* ordered CuSnAs0.5PSb0.5 (C2): DFT (r2SCAN) formation energy -0.02 eV per atom
* NiPdCoSi6 (P3m1): DFT (r2SCAN) lattice parameter a 3.826 Å, unit-cell parameter c 9.701 Å
* Sr2SiS4 (Ama2), point defect V_Si^{×}, 28-atom cell: hybrid DFT (HSE06) average nearest-neighbor outward relaxation at the defect site -0.376 Å, maximum change in position of a host atom 2.382 Å
* Mn2MgF6 (R-3), (10-11)-oriented surface, 9.2 Å film: SCAN+rVV10 ionization energy 6.20 eV
* AlMoN2 (P3m1), point defect C_N (next to 3 Al and 1 Mo), 5.56% C: hybrid DFT (HSE06) (remark: doubtful: the cells may differ in a second way, such as a distortion that only some of them made, so their differences needn't come from the stated change) DOS within ~0.4 eV of E_F 0.137 states/eV per atom
* ZrS2Br2 (P-1), atomically thin sheet, 1 layer: HISS effective mass of electrons 2.94 m₀
* ZnPdLa3 (C2/m), (1 1 0)-oriented surface, 10.4 Å film: DFT (r2SCAN) DOS within ~0.2 eV of E_F 0.870 states/eV per atom
* Co2MnSe6 (C2/m), atomically thin sheet, 1 layer: rVV10 calculated energy gap 0.00 eV
* Ta4Ti3SiC4 (P3m1), point defect Nb_Ta (site 1 of 4), 1 in 16: hybrid DFT (HSE06) (remark: doubtful: it includes the strain energy of another functional's geometry) energy of substitution 0.08 eV
* Nb2Mg4O9 (P-3c1): DFT (r2SCAN) (remark: doubtful) hole eff. mass (directional harmonic avg.) 1.342 m₀
* ordered Ta0.5Nb0.5O2F (Imm2): DFT (r2SCAN) cell volume per atom 15.2 Å^3/atom
* RhMg2 (I4/mcm), point defect Ag_Mg, 1 in 16: r²SCAN+SOC energy of substitution 0.99 eV
* Au4ZnGe (Fddd), neutral Ge vacancy, 36-atom cell: rev-vdW-DF2 DOS within ~0.4 eV of E_F 0.360 states/eV per atom
* BiMoF6 (R-3), point defect V_Bi^{×}, 32-atom cell: RS-DDH calculated energy gap between occupied and unoccupied states 3.580 eV, net spin magnetisation per cell 9 μ_B, max. atomic spin moment m_s 2.013 μ_B
* ordered Cd0.2Hg0.8S0.2Se0.8 (I-4m2), (1 0 0)-oriented surface, 4.3 Å film: hybrid DFT (HSE06) calculated energy gap 2.02 eV
* TaYN2O (Pnma), (1 0 0)-oriented surface, 11.4 Å film: hybrid DFT (HSE06) ionization energy 6.10 eV